Calculated properties

- PdNiTe4 (C2/m), (010) surface, 4.0 Å film: SevenNet-l3i5 (machine-learned potential) surface formation energy 0.26 J/m2
- (3 1 1) cubic SrF₂ surface (Fm-3m), 10.6 Å thick film: PBEsol surface formation energy 1.01 J/m2; vs experimental value: SrF2 (fluorite, Fm-3m): surface energy 0.26 J/m² (controlled cleavage)
- rock-salt PbTe (Fm-3m), (001) surface, 19.3 Å film: CHGNet 0.3.0 (machine-learned potential) surface formation energy 0.08 J/m2
- (0 1 0) monoclinic SiO₂ surface (Cc), 4.4 Å thick film: PET-OMat-S (machine-learned potential) surface formation energy 0.54 J/m2; vs experimental value: SiO2 (phase not stated): mean surface energy 0.307 J/m² (silica)
- (1 0 0) θ-Al₂O₃ surface, 17.4 Å thick film: PBEsol (remark: doubtful: it includes the strain energy of another functional's geometry) surface formation energy 0.73 J/m2; vs experimental value: Al2O3 (phase not stated): mean surface energy 0.9 J/m²
- wulfenite (PbMoO₄) (I4₁/a), (0 0 1) face, 6.0 Å thick film: r2SCAN+rVV10 surface formation energy 0.43 J/m2
- B2 FeRh (Pm-3m), (110) surface, 4.2 Å film: PBEsol surface formation energy 2.17 J/m2
- (0 0 1) ScAlO₃ perovskite surface (Pnma), 9.9 Å thick film: rigid-ion Morse (force field) surface formation energy 2.28 J/m2